Computed values

free-standing (001) slab of tetragonal (P42/nmc) HfO$_{2}$ with 6 cation layers, indexed on a 3.6 × 3.6 × 5.2 Å cell, with 2 × (O replaced by 2 F) on each face per 25 Å² cell
functional: r2SCAN+rVV10
remark: not checked against measurements
parent bulk phase energy with the monoclinic (P21/c) bulk set to zero: 127.8 meV per cation

Pbcn ZrO$_{2}$ (100) slab in vacuum (8 cation layers), indexed on a 5.0 × 5.6 × 5.2 Å cell, bare
functional: LDA on r2SCAN+rVV10 geometries
remark: not checked against measurements
parent bulk phase energy with the monoclinic (P21/c) bulk set to zero: 198.1 meV per cation

free-standing (001) slab of tetragonal (P42/nmc) Hf$_{0.5}$Zr$_{0.5}$O$_{2}$ with 6 cation layers, indexed on a 3.6 × 3.6 × 5.2 Å cell, Hf and Zr in alternate planes, with 1 H2O taken up on each face per 26 Å² cell
functional: HSE06 on r2SCAN+rVV10 geometries
remark: not checked against measurements
parent bulk phase energy with the monoclinic (P21/c) bulk set to zero: 124.3 meV per cation